Calculated properties

According to r2SCAN, MoTaNb₂ (C2/m) has a ⟨d⟩ from the Ta site to its 8 NNs of 2.823 Å.